First-principles data

Crystal; Space group; System; Theory; Remark; Result
SnMoTi; No. 139; -; HSE06 hybrid DFT; -; density of electronic states g(E) within roughly 0.2 eV on either side of the Fermi level 0.542 states/eV per atom
Au3K3As2; No. 166; -; rMS-RPBEl; -; "computed width of the largest electronic gap close to EF 1.113 eV; computed E_LUMO − E_HOMO 1.113 eV"
RuMnNbTi; No. 216; -; HSE06 hybrid DFT; -; computed energy gap 0.00 eV
CoHfSi2; No. 63; -; r2SCAN meta-GGA; -; density of electronic states g(E) within roughly 0.2 eV on either side of the Fermi level 0.377 states/eV per atom
Mo3Ti5N4; No. 25; Nb-on-Mo substitution (Nb_Mo) (site 1 of 3), substitution level 1/6; HSE06 hybrid DFT; -; density of electronic states g(E) within roughly 0.4 eV on either side of the Fermi level 0.430 states/eV per atom
B2 ruthenium monosilicide; -; Pt-on-Ru substitution (Pt_Ru), substitution level 1/16; DFT (PBEsol); doubtful; density of electronic states g(E) within roughly 0.4 eV on either side of the Fermi level 0.343 states/eV per atom
HfPTe; Immm; -; HSE06 hybrid DFT; -; density of electronic states g(E) within roughly 0.2 eV on either side of the Fermi level 0.067 states/eV per atom
Al2C; P63/mmc; -; r2SCAN meta-GGA; -; "lattice constant a 3.121 angstrom; c 9.332 angstrom"
Al4Pd3PtCa2; No. 115; neutral Al vacancy (V_Al) (site 3 of 3), 30-atom supercell, referenced to the pure elements; HSE06 hybrid DFT; doubtful: it includes the strain energy of another functional's geometry; energy of formation 1.69 eV
Ga4AlN4P; Imm2; neutral P vacancy, 50-atom cell; MS-PBEl; -; density of electronic states g(E) within roughly 0.4 eV on either side of the Fermi level 0.104 states/eV per atom
Al5CoRu4; No. 123; -; DFT-LDA; -; density of electronic states g(E) within roughly 0.2 eV on either side of the Fermi level 0.748 states/eV per atom
AlPt6Mg5 (001); No. 71; 6.2 Å slab; HSE06 hybrid DFT; -; density of electronic states g(E) within roughly 0.2 eV on either side of the Fermi level 0.315 states/eV per atom
BaAg2Sn2; I4/mmm; Rb substituting for Ba, 1 in 5; HSE06 hybrid DFT; -; energy of substitution 2.04 eV
AlSCl; No. 11; neutral interstitial Cl (Cl_i), supercell of 48 atoms; r2SCAN+D3(BJ); doubtful; "total magnetization of the cell 0.000 μ_B; maximum local spin moment 0.000 μ_B"
In7P5As2; I-4m2; Ge substituting for In (site 2 of 4), 1 in 14; r2SCAN meta-GGA; doubtful; energy of substitution 1.38 eV
Sn4Pt3La2Mg; No. 115; -; BEEF-vdW; -; density of electronic states g(E) within roughly 0.4 eV on either side of the Fermi level 0.430 states/eV per atom
Sc5Sb4S (110); No. 139; 11.4 Å slab; HSE06 hybrid DFT; doubtful: it includes the strain energy of another functional's geometry; surface energy γ 0.46 J m⁻²
Mo3Ta5 (010); No. 12; 4.8 Å slab; HISS; -; electron work function 3.62 eV
AlPt6Y2; -; (001) surface slab, about 12 Å thick, orientation given in the ordered crystal's axes, with gold in place of the outermost platinum; DFT (PBEsol); doubtful; density of electronic states g(E) within roughly 0.2 eV on either side of the Fermi level 0.486 states/eV per atom
Zn2HgSSe2 (010); No. 44; 8.1 Å slab; DFT (PBEsol); -; computed energy gap 1.07 eV
Ge3Sb2SeTe5; No. 8; neutral interstitial Cu atom (Cu_i), supercell of 33 atoms; optB88-vdW; -; density of electronic states g(E) within roughly 0.4 eV on either side of the Fermi level 0.378 states/eV per atom
AlZn2BaGe; No. 107; -; DFT-LDA; doubtful: it includes the strain energy of another functional's geometry; ΔEf -0.34 eV atom⁻¹
AlIn2Sc3N6; No. 164; -; DD-RSH-CAM; -; "computed width of the largest electronic gap close to EF 2.990 eV; computed E_LUMO − E_HOMO 2.990 eV"
YAuO2; P63/mmc; neutral O interstitial, 32-atom cell; r2SCAN meta-GGA; -; maximum displacement of a host atom from its unrelaxed position 0.423 angstrom